coincidence interface of B20 CoSi(001) with Ta-terminated WC-type TaN(0001), matched at 8:21 surface cells, rotated by 0°, TaN strained by -0.5% and -1.5% | r2SCAN (remark: this method missed its lab check; an idealized interface; the interface was relaxed in a higher electronic state; its electronic or magnetic state is unsure) | work of adhesion 4.14 J m-2